[PBEsol on HSE06 bands + SOC] rock-salt ZnO (space group Fm-3m), +0.75% biaxial strain in the (110) plane: electron mobility at 300 K (mean over directions) = 402.9 cm²/(V s), electron mobility at 300 K (in the strained plane, on average) = 400.6 cm²/(V s), electron mobility at 300 K (normal to the strained plane) = 407.3 cm²/(V s); vs experiment: unstrained ZnO (zincite, P63mc): electron mobility 200 cm²/(V s) (lattice mobility)
[PBEsol on HSE06 bands + SOC] 2H-tungsten diselenide (remark: doubtful): electron mobility at 300 K (mean over directions) = 204.5 cm²/(V s), electron mobility at 300 K (along c) = 207.8 cm²/(V s); vs experiment: electron mobility 100 cm²/(V s)
[PBEsol on HSE06 bands + SOC] ordered Cs0.5K0.5MgAs (space group P4mm, No. 99): electron mobility at 300 K (mean over directions) = 313.1 cm²/(V s), electron mobility at 300 K (in the basal plane) = 344.2 cm²/(V s), electron mobility at 300 K (along c) = 251.1 cm²/(V s), hole mobility at 300 K (mean over directions) = 27.89 cm²/(V s), hole mobility at 300 K (in the basal plane) = 37.90 cm²/(V s), hole mobility at 300 K (along c) = 7.872 cm²/(V s)
[PBEsol on HSE06 bands + SOC] Al2N4ScY (space group P2/m, No. 10), (001) in-plane biaxial strain of +1.2%: electron mobility at 300 K (mean over directions) = 312.1 cm²/(V s), electron mobility at 300 K (in the strained plane, on average) = 312.9 cm²/(V s), electron mobility at 300 K (normal to the strained plane) = 310.5 cm²/(V s), hole mobility at 300 K (mean over directions) = 211.8 cm²/(V s), hole mobility at 300 K (in the strained plane, on average) = 215.4 cm²/(V s), hole mobility at 300 K (normal to the strained plane) = 204.4 cm²/(V s)
[PBEsol on HSE06 bands + SOC] CdLiRbS2 (space group P3m1, No. 156): electron mobility at 300 K (mean over directions) = 122.6 cm²/(V s), electron mobility at 300 K (in the basal plane) = 135.9 cm²/(V s), electron mobility at 300 K (along c) = 95.78 cm²/(V s)
[PBEsol on HSE06 bands + SOC] SrCaTi2N4 (space group P4mm): electron mobility at 300 K (mean over directions) = 132.6 cm²/(V s), electron mobility at 300 K (in the basal plane) = 198.9 cm²/(V s), electron mobility at 300 K (along c) = 0.038 cm²/(V s), hole mobility at 300 K (mean over directions) = 85.50 cm²/(V s), hole mobility at 300 K (in the basal plane) = 113.0 cm²/(V s), hole mobility at 300 K (along c) = 30.48 cm²/(V s)
[PBEsol on HSE06 bands + SOC] magnesium boron nitride (Mg3BN3) (space group P4/mmm, No. 123): electron mobility at 300 K (mean over directions) = 177.1 cm²/(V s), electron mobility at 300 K (in the basal plane) = 213.4 cm²/(V s), electron mobility at 300 K (along c) = 104.6 cm²/(V s), electron mobility at 300 K (in the strained plane, on average) = 213.4 cm²/(V s), electron mobility at 300 K (normal to the strained plane) = 104.6 cm²/(V s)
[PBEsol on HSE06 bands + SOC] AlCNSi (space group P3m1, No. 156), uniaxial [11-20] strain of -1.6%: electron mobility at 300 K (mean over directions) = 511.1 cm²/(V s), electron mobility at 300 K (along the stress) = 462.2 cm²/(V s), electron mobility at 300 K (across the stress, on average) = 535.6 cm²/(V s), hole mobility at 300 K (mean over directions) = 144.1 cm²/(V s), hole mobility at 300 K (along the stress) = 319.3 cm²/(V s)
[PBEsol on HSE06 bands + SOC] BaBi2Ca2 (space group P-3m1, No. 164): electron mobility at 300 K (mean over directions) = 58.39 cm²/(V s), electron mobility at 300 K (in the basal plane) = 67.68 cm²/(V s), electron mobility at 300 K (along c) = 39.82 cm²/(V s), hole mobility at 300 K (mean over directions) = 48.77 cm²/(V s), hole mobility at 300 K (in the basal plane) = 28.91 cm²/(V s), hole mobility at 300 K (along c) = 88.51 cm²/(V s)
[PBEsol on HSE06 bands + SOC] ordered Sc0.5Al0.5N (space group P4/mmm, No. 123), at 2 GPa (remark: doubtful: the result may have an error that comes from the set-up or the analysis): electron mobility at 300 K (mean over directions) = 486.2 cm²/(V s), electron mobility at 300 K (in the basal plane) = 695.6 cm²/(V s), electron mobility at 300 K (along c) = 67.36 cm²/(V s)
[PBEsol on HSE06 bands + SOC] ordered In0.5Al0.5Sb (space group R3m, No. 160), (0001) in-plane biaxial strain of -1.5%: electron mobility at 300 K (mean over directions) = 1392 cm²/(V s), electron mobility at 300 K (in the strained plane, on average) = 1204 cm²/(V s), electron mobility at 300 K (normal to the strained plane) = 1769 cm²/(V s), hole mobility at 300 K (mean over directions) = 1229 cm²/(V s), hole mobility at 300 K (in the strained plane, on average) = 1679 cm²/(V s), hole mobility at 300 K (normal to the strained plane) = 327.0 cm²/(V s); vs experiment: unstrained In0.5Al0.5Sb (alloy, F-43m): hole mobility 80 cm²/(V s) (298 K)
[PBEsol on HSE06 bands + SOC] wurtzite boron phosphide (space group P63mc, No. 186), (0001) in-plane biaxial strain of -3% (remark: doubtful): electron mobility at 300 K (mean over directions) = 3602 cm²/(V s), electron mobility at 300 K (in the strained plane, on average) = 2942 cm²/(V s), electron mobility at 300 K (normal to the strained plane) = 4922 cm²/(V s), hole mobility at 300 K (mean over directions) = 2002 cm²/(V s), hole mobility at 300 K (in the strained plane, on average) = 2214 cm²/(V s); vs experiment: unstrained BP (F-43m): hole mobility 70 cm²/(V s) (300 K); unstrained BP (zincblende, F-43m): electron mobility 40 cm²/(V s) (300 K, approximate)
[PBEsol on HSE06 bands + SOC] ordered Si0.5Ge0.5 (space group Pmma, No. 51) (remark: doubtful): electron mobility at 300 K (mean over directions) = 639.1 cm²/(V s), hole mobility at 300 K (mean over directions) = 2565 cm²/(V s)
[PBEsol on HSE06 bands + SOC] MgGeN2 (space group R3m), +3% biaxial strain in the (10-10) plane: electron mobility at 300 K (mean over directions) = 679.7 cm²/(V s), electron mobility at 300 K (in the strained plane, on average) = 665.3 cm²/(V s), electron mobility at 300 K (normal to the strained plane) = 708.6 cm²/(V s), hole mobility at 300 K (mean over directions) = 15.45 cm²/(V s), hole mobility at 300 K (in the strained plane, on average) = 4.481 cm²/(V s), hole mobility at 300 K (normal to the strained plane) = 37.40 cm²/(V s)
[PBEsol on HSE06 bands + SOC] ordered GaP0.5As0.5 (space group P3m1, No. 156), (0001) in-plane biaxial strain of -1%: electron mobility at 300 K (mean over directions) = 337.6 cm²/(V s), electron mobility at 300 K (in the strained plane, on average) = 289.7 cm²/(V s), electron mobility at 300 K (normal to the strained plane) = 433.3 cm²/(V s), hole mobility at 300 K (mean over directions) = 614.3 cm²/(V s), hole mobility at 300 K (in the strained plane, on average) = 808.7 cm²/(V s), hole mobility at 300 K (normal to the strained plane) = 225.5 cm²/(V s); vs experiment: GaP0.5As0.5 (alloy, F-43m): electron mobility 250 cm²/(V s) (single crystal, film, 1.5e+17 carriers per cm³, 300 K, epitaxial, n-type, Se, Te or Sn doped)
[PBEsol on HSE06 bands + SOC] lithium phosphide (Li3P) (space group Pm-3n, No. 223): electron mobility at 300 K (mean over directions) = 140.2 cm²/(V s), hole mobility at 300 K (mean over directions) = 80.43 cm²/(V s)
[PBEsol on HSE06 bands + SOC] ordered Sc0.5In0.5N (space group C2/m, No. 12), uniaxial [001] strain of -1.2%: electron mobility at 300 K (mean over directions) = 219.3 cm²/(V s), electron mobility at 300 K (along the stress) = 143.2 cm²/(V s), electron mobility at 300 K (across the stress, on average) = 257.4 cm²/(V s)
[PBEsol on HSE06 bands + SOC] In2N4ScY (space group Cm, No. 8): electron mobility at 300 K (mean over directions) = 1077 cm²/(V s)
[PBEsol on HSE06 bands + SOC] HTeY (space group P-6m2, No. 187): electron mobility at 300 K (mean over directions) = 161.6 cm²/(V s), electron mobility at 300 K (in the basal plane) = 176.9 cm²/(V s), electron mobility at 300 K (along c) = 130.9 cm²/(V s), electron mobility at 300 K (along the stress) = 130.9 cm²/(V s), electron mobility at 300 K (across the stress, on average) = 176.9 cm²/(V s), hole mobility at 300 K (mean over directions) = 539.6 cm²/(V s)
[PBEsol on HSE06 bands + SOC] C2SiTi (space group P63mc, No. 186), (10-10) in-plane biaxial strain of -3% (remark: doubtful): electron mobility at 300 K (mean over directions) = 358.2 cm²/(V s), electron mobility at 300 K (in the strained plane, on average) = 286.4 cm²/(V s), electron mobility at 300 K (normal to the strained plane) = 501.9 cm²/(V s)
[PBEsol on HSE06 bands + SOC] rutile germanium dioxide, (110) in-plane biaxial strain of +1%: electron mobility at 300 K (mean over directions) = 450.1 cm²/(V s), electron mobility at 300 K (in the strained plane, on average) = 475.8 cm²/(V s), electron mobility at 300 K (normal to the strained plane) = 398.7 cm²/(V s)
[PBEsol on HSE06 bands + SOC] zinc-blende magnesium selenide, (001) in-plane biaxial strain of -1.6%: electron mobility at 300 K (mean over directions) = 319.8 cm²/(V s), electron mobility at 300 K (in the strained plane, on average) = 317.9 cm²/(V s), electron mobility at 300 K (normal to the strained plane) = 323.4 cm²/(V s), hole mobility at 300 K (mean over directions) = 18.75 cm²/(V s), hole mobility at 300 K (in the strained plane, on average) = 20.88 cm²/(V s), hole mobility at 300 K (normal to the strained plane) = 14.48 cm²/(V s)
[PBEsol on HSE06 bands + SOC] ordered AlP0.5As0.5 (space group P-4m2, No. 115), (110) in-plane biaxial strain of -1%: electron mobility at 300 K (mean over directions) = 554.4 cm²/(V s), electron mobility at 300 K (in the strained plane, on average) = 478.9 cm²/(V s), electron mobility at 300 K (normal to the strained plane) = 705.3 cm²/(V s), hole mobility at 300 K (mean over directions) = 183.7 cm²/(V s), hole mobility at 300 K (in the strained plane, on average) = 191.2 cm²/(V s), hole mobility at 300 K (normal to the strained plane) = 168.7 cm²/(V s)
[PBEsol on HSE06 bands + SOC] wurtzite beryllium sulfide (remark: doubtful): electron mobility at 300 K (mean over directions) = 539.4 cm²/(V s), electron mobility at 300 K (in the basal plane) = 443.6 cm²/(V s), electron mobility at 300 K (in the strained plane, on average) = 587.2 cm²/(V s), electron mobility at 300 K (normal to the strained plane) = 443.6 cm²/(V s)
[PBEsol on HSE06 bands + SOC] tetragonal silicon disulfide (space group I-42d, No. 122): electron mobility at 300 K (mean over directions) = 131.2 cm²/(V s), electron mobility at 300 K (in the basal plane) = 119.1 cm²/(V s), electron mobility at 300 K (along c) = 155.2 cm²/(V s), electron mobility at 300 K (along the stress) = 155.2 cm²/(V s), electron mobility at 300 K (across the stress, on average) = 119.1 cm²/(V s), hole mobility at 300 K (mean over directions) = 23.11 cm²/(V s)
[PBEsol on HSE06 bands + SOC] Ca2H2Se (space group I4/mmm, No. 139): electron mobility at 300 K (mean over directions) = 62.72 cm²/(V s), electron mobility at 300 K (in the basal plane) = 59.10 cm²/(V s), electron mobility at 300 K (along c) = 69.96 cm²/(V s)
[PBEsol on HSE06 bands + SOC] Ge5Si (space group P3m1, No. 156): electron mobility at 300 K (mean over directions) = 1212 cm²/(V s), electron mobility at 300 K (in the basal plane) = 1229 cm²/(V s), electron mobility at 300 K (along c) = 1179 cm²/(V s), electron mobility at 300 K (along the stress) = 1179 cm²/(V s), electron mobility at 300 K (across the stress, on average) = 1229 cm²/(V s)
[PBEsol on HSE06 bands + SOC] ordered Ga0.25Al0.75N (space group P-4m2, No. 115): electron mobility at 300 K (mean over directions) = 577.7 cm²/(V s), electron mobility at 300 K (in the basal plane) = 523.3 cm²/(V s), electron mobility at 300 K (along c) = 686.6 cm²/(V s), electron mobility at 300 K (in the strained plane, on average) = 523.3 cm²/(V s), electron mobility at 300 K (normal to the strained plane) = 686.6 cm²/(V s), hole mobility at 300 K (mean over directions) = 34.04 cm²/(V s); vs experiment: Ga0.25Al0.75N (alloy, P63mc): electron mobility 26 cm²/(V s) (film, 5.6e+18 carriers per cm³, n-type, Si-doped), electron mobility 24 cm²/(V s) (film, 7.3e+18 carriers per cm³, n-type, Si-doped)
[PBEsol on HSE06 bands + SOC] ordered Mg0.5Zn0.5O (space group P3m1, No. 156): electron mobility at 300 K (mean over directions) = 182.2 cm²/(V s), electron mobility at 300 K (in the basal plane) = 208.6 cm²/(V s), electron mobility at 300 K (along c) = 129.5 cm²/(V s), electron mobility at 300 K (in the strained plane, on average) = 208.6 cm²/(V s), electron mobility at 300 K (normal to the strained plane) = 129.5 cm²/(V s)
[PBEsol on HSE06 bands + SOC] ordered Cs0.5Na0.5ZnP (space group P-3m1, No. 164): electron mobility at 300 K (mean over directions) = 70.70 cm²/(V s), electron mobility at 300 K (in the basal plane) = 85.74 cm²/(V s), electron mobility at 300 K (along c) = 40.62 cm²/(V s), hole mobility at 300 K (mean over directions) = 51.16 cm²/(V s), hole mobility at 300 K (in the basal plane) = 74.96 cm²/(V s), hole mobility at 300 K (along c) = 3.567 cm²/(V s)
[PBEsol on HSE06 bands + SOC] ordered MgSe0.5Te0.5 (space group P3m1, No. 156): electron mobility at 300 K (mean over directions) = 291.4 cm²/(V s), electron mobility at 300 K (in the basal plane) = 290.0 cm²/(V s), electron mobility at 300 K (along c) = 294.1 cm²/(V s), hole mobility at 300 K (mean over directions) = 34.06 cm²/(V s), hole mobility at 300 K (in the basal plane) = 49.56 cm²/(V s), hole mobility at 300 K (along c) = 3.071 cm²/(V s)
[PBEsol on HSE06 bands + SOC] hexagonal zinc sulfide: electron mobility at 300 K (mean over directions) = 432.3 cm²/(V s), electron mobility at 300 K (in the basal plane) = 420.8 cm²/(V s), electron mobility at 300 K (along c) = 455.4 cm²/(V s), electron mobility at 300 K (in the strained plane, on average) = 438.1 cm²/(V s), electron mobility at 300 K (normal to the strained plane) = 420.8 cm²/(V s), hole mobility at 300 K (mean over directions) = 37.38 cm²/(V s); vs experiment: ZnS (phase not stated): hole mobility 10 cm²/(V s) (300 K, high purity); ZnS (wurtzite, P63mc): electron mobility 165 cm²/(V s) (along c, drift mobility); ZnS (zincblende, F-43m): electron mobility 0.014 m²/(V s) (293 K); ZnS (α, wurtzite, P63mc): electron mobility 165 cm²/(V s) (in the basal plane)